Simulation summary

AlAsS<sub>4</sub> [I-4] was studied in RPA@r²SCAN, where its formation energy equals -0.68 eV/atom.
Within RPA@r²SCAN, Rb<sub>3</sub>ClBr<sub>2</sub> [P-3m1] is found to have a formation energy of -2.14 eV/atom.
Within PET-OMAD-S (machine-learned potential), Cu<sub>2</sub>HgPbS<sub>2</sub>Se<sub>2</sub> [Fmm2] is found to have a formation energy of -0.20 eV/atom.
AgAl4Si [I41/amd] was studied in SevenNet-0 (machine-learned potential), where its formation energy equals 0.02 eV/atom.
Sr<sub>5</sub>CaAg<sub>4</sub>Hg<sub>2</sub> [C2/m] was studied in PBEsol, where its formation energy equals -0.34 eV/atom.
In2LaNaCl6 [R3] was studied in PET-OMAD-S (machine-learned potential), where its formation energy equals -1.51 eV/atom.
Within LDA, Ni<sub>3</sub>Au<sub>3</sub>Pd<sub>2</sub> [C222] (remark: doubtful: it includes the strain energy of another functional's geometry) is found to have a formation energy of 0.10 eV/atom.
Within BEEF-vdW, SrMgAg2 [R-3m] is found to have a formation energy of -0.26 eV/atom.
Sr<sub>2</sub>LaHfO<sub>6</sub> [C2/m] was studied in MACE-MPA-0 (machine-learned potential), where its formation energy equals -3.16 eV/atom.
Hf<sub>3</sub>TaCN<sub>3</sub> [Pm-3m] was studied in PBEsol, where its formation energy equals -1.55 eV/atom.
InHBr2 [P63/mmc] was studied in MS-PBEl (remark: doubtful: it includes the strain energy of another functional's geometry), where its formation energy equals -0.11 eV/atom.
In the lab, LaSi2 (I41/amd) shows a formation enthalpy of -44.4 kcal/mol (298 K). Within PET-OMat-S (machine-learned potential), LaSi2 [P6/mmm] is found to have a formation energy of -0.65 eV/atom.
Within HSE06, HgSiF6 [R-3] is found to have a formation energy of -2.64 eV/atom.
Ta2Ru2NiCo3 [C2/m] was studied in r2SCAN, where its formation energy equals -0.13 eV/atom.
Within PBEsol, Ca<sub>2</sub>BN<sub>2</sub>H [R-3m] is found to have a formation energy of -1.04 eV/atom.
Within PBEsol, BaSr<sub>3</sub>Ca<sub>2</sub>S<sub>6</sub> [Cm] is found to have a formation energy of -2.18 eV/atom.
AuCdAs [P3m1] was studied in HSE06 (remark: doubtful: it relaxed to a cell whose proportions differ from the given one's by over 8%), where its formation energy equals 0.09 eV/atom.
Within LDA, YSi<sub>2</sub>NbO<sub>8</sub> [I-4] (remark: doubtful: it includes the strain energy of another functional's geometry) is found to have a formation energy of -3.27 eV/atom.
Ga4Al4TeSe7 [P3m1] was studied in HSE06+D3(BJ), where its formation energy equals -0.68 eV/atom.
Within LDA, TiPd<sub>2</sub>Zn [I4/mmm] (remark: doubtful: it includes the strain energy of another functional's geometry) is found to have a formation energy of -0.65 eV/atom.
CdPbAs2 [P-4m2] was studied in PBEsol, where its formation energy equals 0.08 eV/atom.
Within PET-MAD-S 1.6 (machine-learned potential), Al<sub>4</sub>NP<sub>2</sub>As [Pmm2] is found to have a formation energy of -0.69 eV/atom.
Within PBEsol, Li<sub>2</sub>BeZnSb<sub>2</sub> [P-4m2] is found to have a formation energy of -0.24 eV/atom.
Within PET-OMAD-S (machine-learned potential), PtAg [P-6m2] is found to have a formation energy of -0.02 eV/atom.
Within r²SCAN+D3(BJ), Ta<sub>5</sub>Nb<sub>3</sub>Se<sub>4</sub> [I4mm] is found to have a formation energy of -0.60 eV/atom.
bismuth indate [R-3] was studied in rev-vdW-DF2 (remark: doubtful: it includes the strain energy of another functional's geometry), where its formation energy equals -1.50 eV/atom.
Within SevenNet-l3i5+D3(BJ) (machine-learned potential), RbScZnCl<sub>6</sub> [P312] is found to have a formation energy of -1.90 eV/atom.
CuGa2AsSeS [C2221] was studied in r2SCAN, where its formation energy equals -0.56 eV/atom.
Within r2SCAN, MgScInAl [Pmmm] is found to have a formation energy of -0.40 eV/atom.
Within SevenNet-0 (machine-learned potential), Nb<sub>2</sub>VCu [Ama2] is found to have a formation energy of 0.14 eV/atom.
CaCu2Se2 [P-3m1] was studied in RPA@r²SCAN, where its formation energy equals -1.02 eV/atom.
AlIn<sub>3</sub>S<sub>4</sub>Se<sub>2</sub> [Cm] was studied in LDA (remark: doubtful: it includes the strain energy of another functional's geometry), where its formation energy equals -0.66 eV/atom.